Within r2SCAN, the P_{Si} defect in zircon-type hafnium silicate (remark: some electrons of P_Si(-3) may be the host's own) is found to have a metastable charge-state transition level (2-/3-) referenced to the VBM of 5.02 eV.
Within HSE06, Al on Ga's site next to a vacancy of Ga in InGaZnO4 (P2/m) (an ordered alloy) (remark: Al_Ga–v_Ga can rearrange into a lower defect; v_Ga(-2) can rearrange into a lower defect; v_Ga can rearrange into a lower defect) is found to have an Eb (Al_{Ga}^× + V_{Ga}′′ -> (Al_{Ga}-V_{Ga})′′, isolated defects minus complex) of 0.11 eV.
Within r2SCAN, the UCuGa (0001) surface (P63/mmc, #194) (outermost layer a half-occupied layer of U, subsurface CuGa) is found to have a direction-averaged surface stress (tensile positive) of 2.0 N/m.
The (011) surface of Mo2NiB2 (Immm) (ending in Ni over MoB and, on the other side, ending in MoB over MoB) was studied in r2SCAN, where its mean surface excess energy per unit area equals 3.53 J m⁻² and its average tensile surface stress (τ11 + τ22)/2 equals 3.6 N/m.
Within HSE06, V_{N}–O_{N} in β-silicon nitride (remark: the host may rearrange around O_N–v_N(-3); the host may rearrange around O_N(-1)) is found to have an Eb (O_{N}′ + V_{N}′′ -> (O_{N}-V_{N})′′′, isolated defects minus complex) of 1.00 eV.
The V_{P}^× defect in Tm2Ni12P7 (P-6, #174) (1e site (2/3, 1/3, 0), P-rich limit) was studied in r2SCAN, where its formation energy before geometry optimization equals 2.27 eV and its change in total magnetic moment excluding 4f moments equals 0.0 Bohr magnetons.
The Zr_{Y} defect in CaFe2O4-type strontium yttrium oxide (Wyckoff position 4c at (0.08, 0.25, 0.89)) was studied in DD-RSH-CAM (remark: further charges may be stable), where its zero-phonon line energy E_ZPL for capture of a hole by the defect with charge 0 equals 6.26 eV, its lattice relaxation energy for hole capture by the 0 charge state equals 1.24 eV, its ⟨ħω⟩ (h⁺ capture, initial q = 0) equals 65 meV, its lower bound on the Huang–Rhys factor S for hole capture in charge state 0 equals 19.2, its classical barrier for nonradiative hole capture in charge state 0 equals 5.08 eV and its peak emission energy Eem for hole capture at charge 0 (if radiative) equals 5.02 eV.
The Yb_{In} defect in indium niobate (P2/c, #13) was studied in r2SCAN with HSE06 band edges, where its charge-state transition level (0/-) referenced to the VBM equals 3.87 eV and its charge-state transition level (0/-) under the CBM equals 0.93 eV.
Within r2SCAN with HSE06 band edges, the V_{Al} defect in aluminum selenide (Cc, #9) (4a position with (x, y, z) = (0.16, 0.4, 0.49)) (remark: further charges may be stable) is found to have an unpaired electron count at charge +2 of 1, an unpaired electron count at charge +1 of 0.00, an unpaired electron count at charge -1 of 0.00 and an unpaired electron count at charge -3 of 0.00.
Within r2SCAN with HSE06 band edges, the N_{O} defect in gallium niobate (C2/m, #12) (Wyck. 4i, x/a = 0.36, y/b = 0, z/c = 0.3) is found to have a charge-state transition level (+/0) referenced to the VBM of 1.27 eV, a charge-state transition level (+/0) under the CBM of 3.85 eV, a charge-state transition level (0/-) referenced to the VBM of 2.20 eV and a charge-state transition level (0/-) under the CBM of 2.92 eV.
Within r2SCAN, the α-zinc diphosphide (001) surface (outermost layer Zn, subsurface P) is found to have a vertical relaxation of surface zinc (negative towards the centre of the slab) of -0.40 Å.
Within HSE06, the La4N2Se2S (20-1) surface (C2/m, #12) (outermost layer a half-occupied layer of S, subsurface La, from the bulk band edges) is found to have an electron affinity of 3.4 eV.
the Sr2Ti6O13 (100) surface (C2/m, #12) (outermost layer a half-occupied layer of O, subsurface Sr) was studied in r2SCAN+U, where its vertical relaxation of surface oxygen (negative towards the centre of the slab) equals -0.15 Å.
Within HSE06, Al_{Zr}–Al_{Zr} in monoclinic zirconia (P21/c, #14) (remark: the host may rearrange around Al_Zr–Al_Zr(+1); a lower state of Al_Zr–Al_Zr(+1) may be missing) is found to have a total magnetic moment in charge state +1 of 1 Bohr magnetons.
Within r2SCAN+rVV10 with HSE06 band edges, S vacancy in Ba2TiS4 (P21/m) (site 4f at -0.01 0.01 0.72) (remark: further charges may be stable) is found to have a 0–0 transition energy for electron capture starting from charge state +2 of 1.78 eV, an E_rel (e⁻ capture at q = +2) of 0.88 eV, an emission peak energy for radiative electron capture in charge state +2 of 0.89 eV and a full width at half maximum of the emission band at 300 K for electron capture at charge +2 of 0.51 eV.
Within r2SCAN, Sr2Co2O5 (Cc) is found to have an energy above the convex hull of 33 meV atom⁻¹, a crystal binding energy relative to isolated atoms of 5.13 eV/atom and a volumetric mass density of 5.17 g/cm3.
Within r2SCAN, a dilute Y solute in SmIr2Si2 (I4/mmm) (remark: it replaces Sm) is found to have a solution energy E_sol at solute saturation of 0.01 eV and a misfit volume ΔV of -1.5 Å³ per solute atom.
Within r2SCAN, Ca on Hf's site next to Mg on Hf's site in monoclinic HfO2 (P21/c) (remark: the host may rearrange around Ca_Hf–Mg_Hf(0); the host may rearrange around Ca_Hf–Mg_Hf(-2)) is found to have a charge-state transition level (0/2-) referenced to the VBM of 0.51 eV.
Within r2SCAN, the Sr2ZnO3 (100) surface (Pnma, #62) (outermost layer O, subsurface Sr) is found to have a position of filled surface states above the valence band edge of 1.23 eV, a depth of empty surface states below the conduction band minimum of 0.33 eV and a direction-averaged surface stress (tensile positive) of 0.4 N/m.
Within r2SCAN+rVV10 with HSE06 band edges, the Te_{i} defect in B1 strontium telluride is found to have a 0–0 transition energy for electron capture starting from charge state +1 of 2.12 eV, an E_rel (e⁻ capture at q = +1) of 0.27 eV, a mean phonon energy of the q → q − 1 electron-capture transition with q = +1 of 16 meV, a HR factor S, lower limit (e⁻ capture, charge state +1) of 17.3, a classical electron capture barrier ΔEb (initial charge +1) of 3.12 eV and an emission peak energy for radiative electron capture in charge state +1 of 1.85 eV.
Within HSE06, the SiAsTe3 (0001) surface (R-3, #148) (outermost layer 3 Te, subsurface Si, from the bulk band edges) is found to have an electron affinity of 3.9 eV.
The Se_{Br} defect in SrThBr6 (Pmma, #51) (4i, frac. coords. 0.07 0 0.86, growth conditions minimizing the defect's E_form) was studied in r2SCAN+rVV10 with HSE06 band edges, where its formation energy (charge +3, Fermi level at VBM) equals -0.23 eV, its formation energy (charge +2, Fermi level at VBM) equals -0.24 eV, its formation energy (charge +1, Fermi level at VBM) equals -0.21 eV, its formation energy (charge 0, Fermi level at VBM) equals 0.97 eV and its formation energy (charge -1, Fermi level at VBM) equals 2.50 eV.
Br vacancy in Cs2RbGe2Br7 (C2/m) (site 2b at 0 0.5 0, in equilibrium with the phases into which the crystal would decompose) was studied in r2SCAN+rVV10 with HSE06 band edges (remark: further charges may be stable), where its formation energy ΔEf with the Fermi level at the center of the bandgap equals 1.16 eV.
Within HSE06, N vacancy in BaMg3TiN4 (Cm) (site 2a at 0.62 0 0.37) (remark: further charges may be stable) is found to have a charge-state transition level (3+/2+) referenced to the VBM of 0.67 eV, a charge-state transition level (3+/2+) under the CBM of 2.66 eV, a charge-state transition level (2+/+) referenced to the VBM of 1.41 eV, a charge-state transition level (2+/+) under the CBM of 1.92 eV, a charge-state transition level (+/0) referenced to the VBM of 2.62 eV and a charge-state transition level (+/0) under the CBM of 0.71 eV.
The Zn_{Ge} defect in LiNbO3-type zinc metagermanate (R3c, #161) was studied in r2SCAN with HSE06 band edges (remark: further charges may be stable), where its unpaired electron count at charge -1 equals 1 and its unpaired electron count at charge -2 equals 0.00.
Within r2SCAN, the AgRu(SO4)2 (10-1) surface (C2/m, #12) (outermost layer O, subsurface 3 O) is found to have a Ru magnetic moment (topmost sites, within atomic spheres) of 0.59 Bohr magnetons.
S vacancy in BPS4 (I222) was studied in r2SCAN+rVV10 with HSE06 band edges (remark: further charges may be stable), where its 0–0 transition energy for electron capture starting from charge state +1 equals 2.88 eV, its E_rel (e⁻ capture at q = +1) equals 0.68 eV, its mean phonon energy of the q → q − 1 electron-capture transition with q = +1 equals 49 meV, its HR factor S, lower limit (e⁻ capture, charge state +1) equals 13.9, its classical electron capture barrier ΔEb (initial charge +1) equals 1.76 eV and its emission peak energy for radiative electron capture in charge state +1 equals 2.19 eV.
Within r2SCAN, Si_{In}–Si_{In} in cubic indium oxide is found to have a relative energy of the most stable configuration found at 5.08 Å separation (q = +2, closest pair set to zero) of 1.01 eV and a relative energy of the most stable configuration found at 5.13 Å separation (q = +2, closest pair set to zero) of 0.80 eV.
The (001) surface of chalcopyrite CuGaTe2 (I-42d) (ending in half a plane of Te over CuGa, from the bulk band edges) was studied in HSE06, where its electron affinity equals 3.3 eV.
the CaPt2O4 (100) surface (P42/mmc, #131) (outermost layer PtO4, subsurface CaPt2) was studied in r2SCAN, where its workfunction equals 6.7 eV.
YNpBr6 (C2, #5) was studied in r2SCAN+rVV10, where its E_vac − E_CBM (monolayer) equals 3.91 eV, its single-layer total magnetization equals 4 μB per formula unit, its layer thickness d (between outermost atomic centres) equals 3.26 Å, its stacking period per layer in the parent crystal equals 6.33 Å and its d_min (interlayer, atom to atom) equals 3.84 Å.
Within r2SCAN, the (210) surface of cubic perovskite SrNbO3 (Pm-3m) (ending in SrO over NbO2) is found to have a workfunction of 2.9 eV.